one Ni atom on free-standing graphene with a divacancy whose 4 rim atoms each carry one H was studied in HSE06+rVV10 on r²SCAN+rVV10 geometries (remark: not checked against measurements; leaving the opening costs more), where its barrier to pass through the sheet from its deepest site equals 0.84 eV.

Within rev-vdW-DF2 on r²SCAN+rVV10 geometries, one Pt atom on a free-standing 1H-MoTe₂ sheet with an O impurity on one Te site of the upper surface (remark: not checked against measurements) is found to have a barrier to pass through the sheet from its deepest site of 0.98 eV.

one Cu atom on free-standing monolayer 1T-TiS2 with two S vacancies, one in each face and as close as they can be was studied in r²SCAN+rVV10 (remark: not checked against measurements; the empty opening is metastable; assumes that the spin changes freely), where its barrier to pass through the sheet from its deepest site equals 1.06 eV.

Within HSE06+rVV10 on r²SCAN+rVV10 geometries, Pt adatom on a free-standing GaS monolayer containing a single top-layer S vacancy (remark: not checked against measurements; the path crosses beside the opening) is found to have a barrier to pass through the sheet from its deepest site of 4.51 eV.

one V atom on free-standing pristine monolayer 1H-WSe2 was studied in HSE06+rVV10 on r²SCAN+rVV10 geometries (remark: not checked against measurements; the top is a crossing of two electronic states; assumes that the spin changes freely; a lower state that displaces an atom of the sheet isn't counted), where its barrier to pass through the sheet from its deepest site equals 1.56 eV.

single Mg atom on freestanding pristine monolayer GaSe was studied in HSE06+rVV10 on r²SCAN+rVV10 geometries (remark: not checked against measurements), where its barrier to pass through the sheet from its deepest site equals 1.92 eV.

one Ir atom on free-standing monolayer 1H-MoTe2 with one Mo vacancy was studied in RPBE on r²SCAN+rVV10 geometries (remark: not checked against measurements; leaving the opening costs more), where its barrier to pass through the sheet from its deepest site equals 4.29 eV.

Within rev-vdW-DF2 on r²SCAN+rVV10 geometries, Nb adatom on a free-standing GaS monolayer containing a single top-layer S vacancy (remark: not checked against measurements; the atom pulls one of the sheet's from its place; leaving the opening costs more) is found to have a barrier to pass through the sheet from its deepest site of 2.64 eV.